Computed values

HSE12 gives platinum at the palladium position (PtPd) in Sr2PdSn3 intermetallic (space group Fmmm, no. 69) (on 1 of 4 sublattice sites) a N(E) within ~0.4 eV of E_F of 0.349 states/eV per atom.
HISS gives silicon at the aluminum position (SiAl) in Sr3Al2SnO9 (strontium aluminum tin oxide) (space group P-3m1, no. 164) (25% Si doping) (remark: doubtful: the average over energy may be far from the value at the Fermi level itself, and can even change the other way) a N(E) within ~0.4 eV of E_F of 0.379 states/eV per atom.
r2SCAN meta-GGA predicts that Si substituting for V in VRh3 (space group Pm-3m) (1 in 8) has a N(E) within ~0.4 eV of E_F of 0.658 states/eV per atom.
HLE17 gives a neutral Zr vacancy in ZrTa2Nb3 (space group P4/mmm) (24-atom cell) a N(E) within ~0.4 eV of E_F of 1.492 states/eV per atom.
r²SCAN+SOC predicts that bismuth at the silicon position (BiSi) in Sr3Pd7Si2 (strontium palladium silicide) (space group C2/m, no. 12) (on 1 of 6 sublattice sites) has a N(E) within ~0.4 eV of E_F of 0.375 states/eV per atom.
rVV10 gives zirconium at the tantalum position (ZrTa) in 2H-tantalum(IV) selenide (4.17% Zr doping) (remark: doubtful: the cells may differ in a second way, such as a distortion that only some of them made, so their differences needn't come from the stated change) a N(E) within ~0.4 eV of E_F of 0.652 states/eV per atom.
TM gives KNaCd2BiSb (space group Cm) a N(E) within ~0.4 eV of E_F of 0.093 states/eV per atom.
rev-vdW-DF2 gives Au substituting for Pt (13-fold site) in Mg5Pt6Al (space group Immm) (1 in 12) a N(E) within ~0.4 eV of E_F of 0.229 states/eV per atom.
r²SCAN+D3(BJ) predicts that a neutral nitrogen-site vacancy (VN) (site 1 of 3) in Al5 As3 Ga1 N3 (space group P1, no. 1) (supercell of 24 atoms) has a N(E) within ~0.4 eV of E_F of 0.119 states/eV per atom.
WC predicts that Hf4N (hafnium nitride) (space group Cmmm, no. 65) has a N(E) within ~0.4 eV of E_F of 0.557 states/eV per atom.
r2SCAN meta-GGA gives a neutral niobium-on-aluminum antisite (NbAl) in Nb6PtAl intermetallic (space group Pm-3, no. 200) (supercell of 32 atoms) a N(E) within ~0.4 eV of E_F of 1.049 states/eV per atom.
DFT-LDA predicts that a neutral lithium interstitial defect (Li_i) in C3 Si5 (space group P3m1, no. 156) (supercell of 32 atoms) has a N(E) within ~0.4 eV of E_F of 0.150 states/eV per atom.
DFT (PBEsol) gives a neutral Mg-on-La antisite in Mg2LaAg (space group F-43m) (64-atom cell) a N(E) within ~0.4 eV of E_F of 0.640 states/eV per atom.
rMS-RPBEl gives Zr3Ta2C5 (space group C2/m) a N(E) within ~0.4 eV of E_F of 0.254 states/eV per atom.
DFT (PBEsol) gives a neutral titanium-on-cobalt antisite (TiCo) in Ti2CoAl2 intermetallic (space group I4mm, no. 107) (supercell of 25 atoms) a N(E) within ~0.4 eV of E_F of 0.883 states/eV per atom.
GAM predicts that Sc3Pd4Ag intermetallic (space group R-3m, no. 166) has a N(E) within ~0.4 eV of E_F of 0.670 states/eV per atom.
AM05 gives lacunar spinel Mo4AlS8 (space group F-43m, no. 216) a N(E) within ~0.4 eV of E_F of 0.524 states/eV per atom and a largest local spin magnetic moment μ_spin of 0.001 μB.
DFT (PBEsol) gives C2 In12 N3 P1 (space group P1, no. 1) a N(E) within ~0.4 eV of E_F of 0.239 states/eV per atom and a formation energy referenced to the C2/m phases of In6CN2 and In6CP2 of 19.99 meV per atom.
HISS gives Sn2Te3 (tin telluride) (space group R-3m, no. 166) a N(E) within ~0.4 eV of E_F of 0.367 states/eV per atom.
r2SCAN meta-GGA predicts that selenium at the iridium position (SeIr) in rutile iridium(IV) oxide (25% Se doping) has a N(E) within ~0.4 eV of E_F of 0.443 states/eV per atom.
r2SCAN meta-GGA predicts that ruthenium at the vanadium position (Ru_V) in V2GaC MAX phase (on 1 of 16 sublattice sites) has a N(E) within ~0.4 eV of E_F of 0.563 states/eV per atom.
r2SCAN meta-GGA gives a neutral oxygen interstitial defect (O_i) in PdZn7 intermetallic (space group Fm-3m, no. 225) (supercell of 32 atoms) a N(E) within ~0.4 eV of E_F of 0.229 states/eV per atom.
HSEsol predicts that silver at the iridium position (AgIr) (12-fold site) in Y2HfIr3 intermetallic (space group P4/mmm, no. 123) (on 1 of 27 sublattice sites) (remark: doubtful) has a N(E) within ~0.4 eV of E_F of 0.286 states/eV per atom.
HSE06 hybrid DFT gives chromium at the germanium position (CrGe) in Zr5Ge3 (zirconium germanide) (space group P63/mcm, no. 193) (8.33% Cr doping) a N(E) within ~0.4 eV of E_F of 0.433 states/eV per atom.
HSE03 gives MgYPd2 (space group P4/mmm) a N(E) within ~0.4 eV of E_F of 0.356 states/eV per atom.
HSE06 hybrid DFT predicts that a neutral Hf-on-Ni antisite (14-fold site) in HfNi3Ge2 (space group P63/mmc) (36-atom cell) has a N(E) within ~0.4 eV of E_F of 0.392 states/eV per atom.
rev-vdW-DF2 gives lanthanum at the tantalum position (LaTa) in L21 TaCo2Al (on 1 of 8 sublattice sites) a N(E) within ~0.4 eV of E_F of 0.643 states/eV per atom, a spin polarization around the Fermi energy of 5.93 %, a cell spin magnetic moment of 12.55 μB and a largest local spin magnetic moment μ_spin of 0.904 μB.
HISS gives SrHfCu4Al2 intermetallic (space group P-6m2, no. 187) a N(E) within ~0.4 eV of E_F of 0.349 states/eV per atom.
HSE06 hybrid DFT predicts that SrAu2ZnSn intermetallic (space group I-4m2, no. 119) has a N(E) within ~0.4 eV of E_F of 0.388 states/eV per atom.
OFR2 gives Zr5NbAu2 intermetallic (space group P-4m2, no. 115) a N(E) within ~0.4 eV of E_F of 0.878 states/eV per atom and a formation energy referenced to the Pm-3n phases of Nb3Au and Zr3Au of -3.840 meV per atom.
HSE06 hybrid DFT gives Ti5AlPb2 intermetallic (space group I4/mcm, no. 140) a N(E) within ~0.4 eV of E_F of 0.722 states/eV per atom.
DFT (PBEsol) predicts that Fe2Pd2Ni5 intermetallic (space group C2/m, no. 12) has a N(E) within ~0.4 eV of E_F of 0.964 states/eV per atom, a spin polarization around the Fermi energy of -53.29 %, a G_VRH of 87.72 GPa, an aggregate Young's modulus Y (VRH) of 231.1 GPa, a highest zone-center phonon frequency of the computed cell of 272.6 1/cm and a largest local spin magnetic moment μ_spin of 2.888 μB.